compound  case  theory  remark  result
C interstitial near SiO2 on polar-face 4H-SiC  interface 1 of 4H-SiC(0001) (Si face) with SiO2, 6.8 Å into the 4H-SiC, 1 C + 2 Si neighbours bonded for q = +2, 1 C + 3 Si for q = -2  TASK  one site in one model; the same calculation in HSE06 missed its lab check  ε(+1/0) − E_VBM, 4H-SiC 1.44 eV; ε(0/-1) − E_VBM, 4H-SiC 2.22 eV; ε(-1/-2) − E_VBM, 4H-SiC 2.43 eV
O-vacancy defect near the Al2O3–4H-SiC(0001) interface  0.8 Å into the amorphous Al2O3 from interface 1, the Si face, (0001), of 4H-SiC against Al2O3, at a site bonded to 1 Al + 1 Si  TASK  one site in one model; a metastable level in HSE06; a lower structure may be missing; the same calculation in HSE06 missed its lab check  ε(+2/+1) − E_VBM, 4H-SiC 0.69 eV